Computed values

PBE0-D3(BJ) run on gas-phase reaction AsH2(NMe2) → AsH3 + MeN=CH2 (remark: not checked against measurements) finished: reaction enthalpy at 298 K = 70.7 kJ/mol, reaction entropy at 298 K and 1 bar = 151 J/(mol K)
r2SCAN run on interstitial Ru in PSG, P/Si = 0.125, q = 0 e, averaged over the simulation cells (remark: the glass is a bond-switching model) finished: Bader charge of Ru (at the start of migration) = 0.62 e, net spin moment (at the start of migration) = 2 μB, distance from Ru to its nearest atom (at the start of migration) = 1.94 Å, strain energy of the glass (at the start of migration) = 5.34 eV
r²SCAN+rVV10 run on one Sb atom on free-standing pristine monolayer 1T-HfSe2, at the transition state for passing through finished: distance from the sheet's mid-plane = 0.59 Å, Bader charge of Sb = 0.05 e, Hirshfeld moment of Sb = 0.16 μB, net spin moment = 1 μB, shortest Sb-Se distance = 2.56 Å, shortest Sb-Hf distance = 2.71 Å
HSE06-D3(BJ)//r²SCAN+rVV10 run on a-AlOF, reaction AlBr2* + F* + HBr(g) → AlBr3* + HF(g) at a top Al atom (originally bonded to 4 F and 2 O), restructured surface, 1.39 nm² supercell (remark: not checked against measurements; a state may be metastable; one site of one small amorphous model) finished: reaction energy of the ligand's uptake = 0.73 eV
CCSD(T)//ωB97X-D3(BJ) run on CO⁺ formation from gas-phase COS (e⁻ + COS → CO⁺ + S + 2e⁻) (remark: not checked against measurements) finished: thermochemical threshold energy at 0 K = 17.06 eV
scalar-relativistic LDA run on C–Sr pair (neutral atoms, isolated), classical trajectories on the repulsive branch of the lowest potential curve found, at the stated c.m. energy (remark: not checked against measurements) finished: momentum-transfer cross section (at 100 eV) = 2.49 Å², momentum-transfer cross section (at 300 eV) = 1.44 Å², momentum-transfer cross section (at 1000 eV) = 0.652 Å², momentum-transfer cross section (at 3000 eV) = 0.279 Å²
r²SCAN+rVV10 run on bare Ru(0001) surface, reaction HfCp(NMe2)3 → Hf(C5H5)(NMe2)2* + NMe2* (HfCp(NMe2)3 = (cyclopentadienyl)tris(dimethylamido)hafnium) at a full inhibitor layer of benzaldehyde (bound by benzaldehyde → C7H5O* + ½ H2; 2.5 per nm²), 1.57 nm² supercell (remark: not checked against measurements; the inhibitors move aside, over an unknown barrier) finished: reaction energy (from the separated reactants to the adsorbed products) = 1.54 eV
ωB97X-D3(BJ) run on the transition state of the gas-phase ligand exchange SiBr4 + BH3 → SiHBr3 + BH2Br, singlet path finished: B-Br distance (forming bond) = 2.09 Å, B-Br Mayer bond order (forming bond) = 0.78
harmonic transition-state theory on optB88-vdW//rev-vdW-DF2 run on H2(ads) + F(ads) → HF(ads) + H(ads) on Al-terminated RuAl(100) (remark: the same calculation in rev-vdW-DF2 missed its lab check on barriers; a lower minimum than the products' lies just after the saddle) finished: log10 of the backward rate constant in s⁻¹ (300 °C, per site at unit coverages) = 13.1
rev-vdW-DF2 run on a-SiO2 (4.1 OH/nm²), band of the Si-I stretch of I bonded to Si (mixed with the skeletal bend at SiH2 bonded to I and O; one mode per cell) at the reacting site after the step O-H* + SiH2I2 → O-SiH2I* + HI, cell area 1.5 nm² (remark: one small patch, and a learned potential made the glass; the product may have lower forms) finished: mean length of the stretching bonds = 2.479 Å
r2SCAN run on L12 scandium trialuminide (Pm-3m), In at the Sc position (remark: not checked against measurements) finished: relaxation volume = 8.6 Å³, slope of the formation energy with tensile biaxial strain in the (001) plane = -80 meV/%, slope of the formation energy with tensile strain under uniaxial stress along [100] = -33 meV/%
HSE06 run on one Cl atom replacing one O atom in amorphous In-Ga-Zn oxide (In:Ga:Zn atomic ratio 5:1:6), oxygen position formerly bound to gallium (1.82 Å) and indium (2.13, 2.19 Å), electron chemical potential at the CBM, atomic references ½Cl2 and ½O2 (remark: a learned potential made the glass; not checked against measurements; one site in one model) finished: formation energy (charge +1) = 1.39 eV